Task: estimate the HSE06 on r²SCAN geometries result for an O atom (neighbours Ga at 1.89 Å (which has 3 O), Zn at 1.97 Å (4 O), In at 2.04 Å (5 O); 3.16 Å from the defect) at an O vacancy (charge +1; the missing O was bonded to 2 Ga and 1 Zn; nearest metals Zn at 1.8 Å, Ga at 1.8 Å, Ga at 2.8 Å, Ga at 3.7 Å and In at 3.9 Å) in low-density non-crystalline InGaZnO4 (mass density 5.24 g/cm³) (remark: not checked against measurements; a learned potential made the glass; this form is never the stable one in HSE06).
Answer: ¹⁷O Fermi contact term -38.4 MHz, smallest-magnitude principal component of the oxygen-17 hyperfine interaction -26.4 MHz, intermediate-magnitude principal value of the ¹⁷O hyperfine tensor -27.3 MHz and ¹⁷O hyperfine coupling Azz (largest-magnitude principal value) -61.3 MHz